Within HSE06, Sr on Hf's site next to Sr on Hf's site in HfO2 [Pca21] (charge 0, spin 1, about C1 symmetry, nucleus: O with 1 O at 2.07 Å, 2 Hf at 2.10 to 2.11 Å and 1 Sr at 2.32 Å, with the most spin) (remark: the electron may be partly the host's own) is found to have an isotropic ¹⁷O hyperfine constant A_iso of -29.4 MHz, an electron–nuclear dipolar coupling constant T for ¹⁷O (A∥ = A_iso + 2T) of -49.4 MHz, a ¹⁷O quadrupole coupling constant of -10.1 MHz, an EFG asymmetry parameter η of 0.34, a Voronoi spin population of the atom of 0.615 electrons and a N_s↑ − N_s↓ in the atom's PAW sphere of 0.011 electrons. Within r²SCAN on HSE06 geometries, Re on Zn's site in wurtzite ZnO [P63mc] (charge +3, spin 1, about C3v symmetry, nucleus: O with 1 Re at 1.86 Å and 3 Zn at 2.12 to 2.23 Å, 1.86 Å from the atom with the most spin, mean of 3 alike) (remark: in a test radical the isotropic part was over 25% off the all-electron value) is found to have an isotropic ¹⁷O hyperfine constant A_iso of -6.92 MHz and an electron–nuclear dipolar coupling constant T for ¹⁷O (A∥ = A_iso + 2T) of -7.70 MHz.